Computed values

According to r²SCAN, an O atom (bonded to 2 Ga and 1 Zn at 1.82 to 1.91 Å) in underdense amorphous InGaZnO₄ of density 5.53 g/cm³ (sample 2, generated by quenching, no defect introduced) (remark: such values missed their lab check; a learned potential made the glass) has a ¹⁷O quadrupole coupling constant (C_Q) of 4.93 MHz and an asymmetry parameter η of the electric field gradient tensor of 0.44.

According to HSE06 on r2SCAN geometries, an O atom (bonded to 1 Ga and 3 Zn; 2.95 Å from the defect) at an O vacancy (charge 0; the missing O was bonded to 1 In and 3 Zn; nearest metals Zn at 1.5 Å, Zn at 1.7 Å, In at 1.9 Å, Zn at 2.5 Å and Zn at 3.6 Å) in amorphous In-Ga-Zn-O (In:Ga:Zn = 1:1:4) (remark: such values missed their lab check; a learned potential made the glass) has a ¹⁷O quadrupole coupling constant (C_Q) of -3.11 MHz.

At the LAK on r2SCAN geometries level, an O atom (bonded to 1 In and 3 Zn; 3.57 Å from the defect) at interstitial H (charge -1; as H on metal; nearest metals In at 1.9 Å, In at 1.9 Å, In at 3.1 Å, Zn at 3.1 Å and Zn at 3.2 Å) in indium zinc oxide (amorphous, 1 In per 2 Zn) (remark: such values missed their lab check; a learned potential made the glass; usually not the lowest form at this charge) shows a ¹⁷O quadrupole coupling constant (C_Q) of -2.93 MHz.

According to HSE06 on r2SCAN geometries, an O atom (bonded to 2 In and 1 Ga; 3.20 Å from the defect) at an O vacancy (charge +2; the missing O was bonded to 3 In and 1 Zn; nearest metals In at 2.4 Å, In at 2.5 Å, In at 2.6 Å, Zn at 2.8 Å and In at 3.5 Å) in amorphous In-Ga-Zn-O (In:Ga:Zn = 3:1:2) (remark: such values missed their lab check; a learned potential made the glass) has a ¹⁷O quadrupole coupling constant (C_Q) of 5.50 MHz.